{"compound": "Si dangling bond (backed by three C) with N in place of the Si near the interface of nitrided SiO2 on the polar faces of 4H-SiC", "system": "0.7 Å into 4H-SiC from interface 1, Si face (0001) of 4H-SiC against nitrided SiO2", "method": "HSE06 hybrid DFT", "remark": "one site in one model; this method missed its lab check", "isotropic N-14 hyperfine coupling constant of the atom with the largest spin density, charge state -1 [MHz]": 58.7}
{"compound": "amorphous In-Ga oxide (In:Ga = 1:5)", "system": "H atom (of a hydroxyl; nearest O at 0.989 and 1.76 Å; its O has Ga at 1.96 Å (which has 5 O), In at 2.13 Å (6 O)) at interstitial H (charge +1; as a hydroxyl; nearest metals Ga at 2.5 Å, Ga at 2.6 Å, In at 2.7 Å, Ga at 3.2 Å and Ga at 3.4 Å)", "method": "HSE06 on r2SCAN geometries", "remark": "such values missed their lab check, which had only other elements; a learned potential made the glass; includes a lasting rearrangement of the glass", "quadrupolar coupling C_Q(²H) [MHz]": 0.220, "η (EFG)": 0.12}
{"compound": "orthorhombic antipolar ZrO2 (space group No. 61, Pbca) containing barium on 3.12% and tungsten on 3.12% of its cation sites", "system": "zero pressure, one Zr30BaWO64 SQS", "method": "r2SCAN+rVV10", "remark": "not checked against measurements", "energy relative to the polar orthorhombic Pca2_1 phase [meV per formula unit]": -18.1}
{"compound": "monoclinic HfO2", "space_group": "P21/c", "system": "Lu on Hf's site next to Y on Hf's site, charge 0, atom: O with 1 O at 1.50 Å, 1 Hf at 2.20 Å, 1 Lu at 2.20 Å and 1 Y at 3.02 Å, 2.2 Å from the defect", "method": "r2SCAN ΔSCF", "remark": "such values missed their lab check", "initial-state O 1s binding-energy shift with respect to the corresponding site in the pristine crystal [eV]": 2.44}
{"compound": "a-InGaZnO (In:Ga:Zn = 1:2:1)", "system": "Ga atom (bonded to 5 O; 3.85 Å from the defect) at interstitial H (charge -1; as H on metal; nearest metals Ga at 1.6 Å, Zn at 2.1 Å, In at 2.8 Å, Zn at 3.0 Å and Zn at 3.2 Å)", "method": "r2SCAN meta-GGA", "remark": "such values missed their lab check; a learned potential made the glass; usually not the lowest form at this charge", "⁷¹Ga quadrupole coupling C_Q (eQV_zz/h) [MHz]": -23.2, "η (EFG)": 0.62}
{"compound": "reaction Ni(C2H5)Cl* + H* → NiCl* + C2H6* on Al-terminated NiAl(100)", "method": "harmonic transition-state theory on rev-vdW-DF2", "remark": "this method missed its lab check on barriers", "log10 k_fwd (s⁻¹ per site, unit coverages) at 200 °C": 2.5, "log10 k_fwd (s⁻¹ per site, unit coverages) at 300 °C": 4.5, "log10 k_fwd (s⁻¹ per site, unit coverages) at 400 °C": 5.8, "log10 of the reverse rate coefficient in s⁻¹ per surface site at 300 °C, for unit coverages of the reacting species": 7.0}
{"compound": "4H-SiC", "space_group": "P63mc", "system": "B on C's site next to Cl on C's site, 4H polytype, charge +1, spin 1/2, on the hexagonal site of C and the quasi-cubic site of C, about Cs symmetry, nucleus: Si with 4 C at 1.88 to 1.91 Å and 1 Si at 2.62 Å, 2.62 Å from the atom with the most spin, mean of 2 alike", "method": "HSE06 hybrid DFT", "N↑ − N↓ in the atom's Voronoi cell [electrons]": 0.054, "net s-electron spin within the atom's projector augmented-wave sphere [electrons]": 0.003, "PAW-sphere p spin population of the atom [electrons]": 0.001, "d-projected spin magnetization within the atom's PAW sphere [electrons]": 0.014}
{"compound": "wurtzite GaN", "system": "vacancy–Al defect pair (VGa–AlGa), total magnetization (μB): 2 for q = -1, 1 for q = -2", "method": "HISS", "remark": "such values missed their lab check", "FWHM at 0 K of the luminescence from electron capture by a centre of charge -1 [eV]": 0.45, "emission linewidth at 0 K for hole capture by the -2 charge state [eV]": 0.43}
{"compound": "amorphous InGaZnO4 surface carrying 6.9 × 10¹⁴ OH/cm²", "system": "band of the symmetric In-O stretch of OH bonded to In and Zr (mixed with the Zr-O stretch of OH bonded to In and Zr; antisymmetric Zn-O stretch of O bonded to two Zn and Zr; one mode per cell) at the reacting site after the step O-ZrCl3* + H2O → O-ZrCl2(OH)* + HCl (earlier: ZrCl4 binds at O-H and loses Cl as HCl), 1.2 nm² surface cell", "method": "rev-vdW-DF2", "remark": "one small patch, and a learned potential made the glass; other bonds also changed, which the equation doesn't show; the product may have lower forms", "d_avg of the bonds involved in the stretching mode [Å]": 2.213}
{"compound": "reaction Al(C2H5)2(dmap)* → Al(C2H5)(dmap)* + C2H5* on Al/Cu-terminated η2-CuAl(001) (axes b < c < a)", "system": "dmap: 1-dimethylamino-2-propoxide", "method": "rev-vdW-DF2", "remark": "this method missed its lab check; the barrier may be too low, as DFT didn't follow the whole path; the barrier may be far too high, as the path may not begin at the reactant's lowest pose", "energy barrier for the surface reaction from the adsorbed initial state [eV]": 0.51, "energy of the activated complex relative to the reactant in the gas phase [eV]": -1.60}
{"compound": "B-Ta2O5", "system": "Pd on the Ta site (PdTa), at the chemical-potential limit giving the lowest formation energy, Δμ(Pd) = -0.08 eV, Δμ(Ta) = -8.07 eV (elemental references)", "method": "r2SCAN with HSE06 band edges", "remark": "an unsure finite-size correction; not checked against measurements", "formation energy at the VBM for charge state -5 [eV]": 18.81}
{"compound": "ordered Ga0.125Al0.875N", "space_group": "No. 8", "system": "Ar interstitial defect (Ar_i), ordered alloy", "method": "G0W0@r2SCAN + r2SCAN relaxation energies", "remark": "the carriers may be the host's own; a lower state may be missing; the host's gap may be too narrow; not converged with the cell's size; not checked against measurements", "donor level (+/0) above Ev [eV]": 1.36}